Simulation summary

formula & system & method & remark & result \\
\hline
amorphous In-Ga oxide (In:Ga = 1:5) & Ga atom (bonded to 5 O; 3.00 Å from the defect) at interstitial H (charge -1; as a hydroxyl; nearest metals Ga at 2.5 Å, Ga at 2.5 Å, Ga at 2.6 Å, Ga at 2.6 Å and Ga at 3.0 Å) & HSE06 on r²SCAN geometries & such values missed their lab check; a learned potential made the glass; metals trap two of the electrons, and in HSE06 such forms are almost never as stable as charge +1 & ⁷¹Ga QCC (C_Q) 14.4 MHz \\
amorphous Ga-Zn mixed oxide with a molar Ga-to-Zn ratio of 2:1 & Ga atom (bonded to 5 O; 3.46 Å from the defect) at an O vacancy holding two H (charge 0; as two H on metals; the missing O was bonded to 2 Ga and 2 Zn; nearest metals Zn at 1.7 Å, Ga at 2.0 Å, Ga at 2.2 Å, Zn at 2.4 Å and Zn at 3.5 Å) & HSE06 on r²SCAN geometries & such values missed their lab check; a learned potential made the glass & ⁷¹Ga QCC (C_Q) -8.2 MHz \\
amorphous InGaZnO_x (In/Ga/Zn molar ratio 1/1/2) & Ga atom (bonded to 4 O; 2.96 Å from the defect) at an O vacancy with one H 2.4 Å away (charge -1; as H on metal; the missing O was bonded to 1 In, 1 Ga and 2 Zn; the metals nearest to the vacant site are Zn at 1.5 Å, Zn at 1.6 Å, In at 2.0 Å, Ga at 3.0 Å and Ga at 3.6 Å) & HSE06 on r²SCAN geometries & such values missed their lab check; a learned potential made the glass; it may ionize in a larger cell; metals trap two of the electrons, and in HSE06 such forms are almost never as stable as charge +1; includes a lasting rearrangement of the glass & ⁷¹Ga QCC (C_Q) 33.8 MHz \\
amorphous Ga2O3 & Ga atom (bonded to 4 O at 1.82 to 1.88 Å), defect-free, quenched sample 7 & HSE06 on r²SCAN geometries & such values missed their lab check; a learned potential made the glass & ⁷¹Ga QCC (C_Q) 31.1 MHz \\
amorphous In-Ga mixed oxide with a molar In-to-Ga ratio of 1:2 & Ga atom (bonded to 5 O; 3.85 Å from the defect) at an O vacancy (charge 0; the missing O was bonded to 3 In and 1 Ga; nearest metals In at 1.7 Å, Ga at 2.1 Å, In at 2.3 Å, In at 2.4 Å and Ga at 3.0 Å) & DFT-r2SCAN & such values missed their lab check; a learned potential made the glass & ⁷¹Ga QCC (C_Q) 16.7 MHz; η (EFG) 0.40 \\
amorphous Ga-Zn mixed oxide with a molar Ga-to-Zn ratio of 5:1 & Ga atom (bonded to 4 O; 3.99 Å from the defect) at an O vacancy with one H 2.0 Å away (charge -1; as H on metal; the missing O was bonded to 3 Ga; the metals nearest to the vacant site are Ga at 1.2 Å, Ga at 1.5 Å, Ga at 2.9 Å, Ga at 3.3 Å and Ga at 3.5 Å) & HSE06 on r²SCAN geometries & such values missed their lab check; a learned potential made the glass; metals trap two of the electrons; includes a lasting rearrangement of the glass & ⁷¹Ga QCC (C_Q) 17.5 MHz \\
amorphous In-Ga-Zn oxide (In:Ga:Zn = 1:4:1) & Ga atom (neighbours O at 1.88, 1.89, 2.02 and 2.06 Å; H at 1.66 Å; nearest metal Zn at 3.04 Å; 1.66 Å from the defect) at interstitial H (charge -1; as H on metal; nearest metals Ga at 1.7 Å, Ga at 1.8 Å, Ga at 2.6 Å, Zn at 2.7 Å and In at 3.1 Å) & LAK on r²SCAN geometries & such values missed their lab check; a learned potential made the glass; usually not the lowest form at this charge & ⁷¹Ga QCC (C_Q) -13.3 MHz; η (EFG) 0.18 \\
amorphous In-Ga mixed oxide with a molar In-to-Ga ratio of 2:1 & Ga atom (bonded to 4 O; 2.40 Å from the defect) at interstitial H (charge -1; as H on metal; nearest metals In at 1.8 Å, In at 2.0 Å, Ga at 2.4 Å, Ga at 3.3 Å and Ga at 3.6 Å) & LAK on r²SCAN geometries & such values missed their lab check; a learned potential made the glass; usually not the lowest form at this charge & ⁷¹Ga QCC (C_Q) -8.5 MHz \\
amorphous In-Ga mixed oxide with a molar In-to-Ga ratio of 3:1 & Ga atom (bonded to 4 O; 3.52 Å from the defect) at interstitial H (charge +1; as a hydroxyl; nearest metals In at 2.5 Å, In at 2.7 Å, In at 2.9 Å, In at 3.0 Å and In at 3.1 Å) & LAK on r²SCAN geometries & such values missed their lab check; a learned potential made the glass & ⁷¹Ga QCC (C_Q) -24.3 MHz \\
amorphous In-Ga-Zn oxide (In:Ga:Zn = 5:1:3) & Ga atom (bonded to 5 O at 1.81 to 2.20 Å), defect-free, quenched sample 6 & HSE06 on r²SCAN geometries & such values missed their lab check; a learned potential made the glass; the sign means little, as η is near 1 & ⁷¹Ga QCC (C_Q) -23.8 MHz \\
amorphous InGaZnO_x (In/Ga/Zn molar ratio 2/3/1) & Ga atom (neighbours O at 1.82, 1.86, 1.88 and 1.91 Å; nearest metal Zn at 2.98 Å; 2.56 Å from the defect) at interstitial H (charge +1; as a hydroxyl; nearest metals Ga at 2.4 Å, Ga at 2.5 Å, Ga at 2.6 Å, In at 2.8 Å and Zn at 2.8 Å) & HSE06 on r²SCAN geometries & such values missed their lab check; a learned potential made the glass & ⁷¹Ga QCC (C_Q) 36.0 MHz; η (EFG) 0.51 \\
amorphous Ga-Zn oxide (Ga:Zn = 1:2) & Ga atom (with a share of the trapped electrons; neighbours O at 1.84, 1.88 and 1.92 Å; nearest metal Zn at 2.53 Å; 1.54 Å from the defect) at an O vacancy (charge 0; the missing O was bonded to 2 Ga and 2 Zn; nearest metals Ga at 1.5 Å, Zn at 1.5 Å, Ga at 1.9 Å, Zn at 2.9 Å and Ga at 3.5 Å) & DFT-r2SCAN & such values missed their lab check; a learned potential made the glass; the sign means little, as η is near 1 & ⁷¹Ga QCC (C_Q) 14.2 MHz; η (EFG) 0.88 \\
amorphous InGaZnO_x (In/Ga/Zn molar ratio 1/3/2) & Ga atom (bonded to 4 O; 3.57 Å from the defect) at interstitial H (charge +1; as a hydroxyl; nearest metals Ga at 2.4 Å, Zn at 2.6 Å, In at 3.0 Å, Ga at 3.1 Å and Zn at 3.3 Å) & DFT-r2SCAN & such values missed their lab check; a learned potential made the glass & ⁷¹Ga QCC (C_Q) -20.7 MHz; η (EFG) 0.54 \\
amorphous In-Ga-Zn oxide (In:Ga:Zn = 5:1:6) & Ga atom (bonded to 4 O; 2.89 Å from the defect) at interstitial H (charge +1; as a hydroxyl; nearest metals In at 2.6 Å, Zn at 2.7 Å, In at 2.8 Å, In at 2.8 Å and Ga at 2.9 Å) & HSE06 on r²SCAN geometries & such values missed their lab check; a learned potential made the glass; the sign means little, as η is near 1 & ⁷¹Ga QCC (C_Q) 11.7 MHz \\
amorphous InGaZnO_x (In/Ga/Zn molar ratio 4/1/1) & Ga atom (bonded to 5 O at 1.83 to 2.15 Å), defect-free, quenched sample 6 & HSE06 on r²SCAN geometries & such values missed their lab check; a learned potential made the glass & ⁷¹Ga QCC (C_Q) -7.6 MHz \\
amorphous InGaZnO_x (In/Ga/Zn molar ratio 3/1/1) & Ga atom (bonded to 5 O at 1.89 to 2.08 Å), defect-free, quenched sample 7 & HSE06 on r²SCAN geometries & such values missed their lab check; a learned potential made the glass & ⁷¹Ga QCC (C_Q) 9.1 MHz \\
amorphous InGaZnO_x (In/Ga/Zn molar ratio 1/2/1) & Ga atom (bonded to 4 O; to 5 O without the defect; 2.26 Å from the defect) at an O vacancy (charge +2; the missing O was bonded to 1 In and 3 Ga; nearest metals In at 2.0 Å, Ga at 2.3 Å, Ga at 2.3 Å, Ga at 2.6 Å and Ga at 3.4 Å) & HSE06 on r²SCAN geometries & such values missed their lab check; a learned potential made the glass; includes a lasting rearrangement of the glass & ⁷¹Ga QCC (C_Q) 17.0 MHz \\
amorphous Ga-Zn mixed oxide with a molar Ga-to-Zn ratio of 1:1 & Ga atom (bonded to 4 O; 3.36 Å from the defect) at an O vacancy holding two H (charge +2; as one H on metal and a hydroxyl; the missing O was bonded to 2 Ga and 1 Zn; nearest metals Ga at 1.7 Å, Ga at 1.9 Å, Zn at 2.3 Å, Zn at 2.7 Å and Ga at 3.4 Å) & HSE06 on r²SCAN geometries & such values missed their lab check; a learned potential made the glass & ⁷¹Ga QCC (C_Q) 24.6 MHz \\